We ran r2SCAN+rVV10//rev-vdW-DF2 on the reaction Rh(EtCp)(cod)* → Rh(cyclo[CH2CH2CHCHCH2CHCHCH])(EtCp)* + H* on Rh(111) precovered with 5.7 CO per nm² (1.57 nm² cell, cod: 1,5-cyclooctadiene) (remark: the same calculation in rev-vdW-DF2 missed its lab check on clean surfaces' barriers; the barrier may be too high, as the path starts above the reactants' lowest state; the slab's lower magnetic state isn't used) and found that its E<sub>a</sub> from the adsorbed reactant is 0.98 eV and its coverage-induced shift of the transition-state energy from its clean-surface value, both relative to the gas phase is -0.82 eV.

We ran RPBE//r2SCAN+rVV10 on the reaction SiH4 → SiH3* + H* (dissociative adsorption) on bare monoclinic HfO2(-111) (1.31 nm² cell) (remark: not checked against measurements) and found that its energy of adsorption of the unreacted species (exothermic taken as negative) is 0.31 eV, its reaction energy ΔE (separated reactants → product) is 0.27 eV and its ΔE<sub>rxn</sub> relative to the separated reactants, best site found is 0.02 eV.

We ran DFT (r2SCAN) on a Ga atom (neighbours O at 1.88, 1.88 and 1.90 Å; nearest metal Zn at 2.98 Å; 2.13 Å from the defect) with the most spin in its sphere at an O vacancy holding one H (charge 0; as H on metal; the missing O was bonded to 2 Ga and 1 Zn; nearest metals Ga at 2.0 Å, Zn at 2.0 Å, Ga at 2.1 Å, Ga at 3.4 Å and Zn at 3.9 Å) in amorphous In-Ga-Zn oxide (In:Ga:Zn = 1:3:2) (remark: a learned potential made the glass; this form is never the stable one in HSE06) and found that its s contribution to the local spin moment in the PAW sphere is 0.200 electrons, its α minus β p-electron population in the atom's PAW sphere is 0.147 electrons and its l = 2 spin population in the atom's PAW augmentation sphere is -0.005 electrons.

When the etch reaction PbF2(s) + HI(g) → PbFI(g) + HF(g) of periodic bulk crystal of PbF<sub>2</sub> (Fm-3m) is calculated with rev-vdW-DF2//r2SCAN+rVV10 (remark: only r2SCAN+rVV10 has a lab check's verdict), the ΔE<sub>overall</sub> per atom removed is 1.68 eV.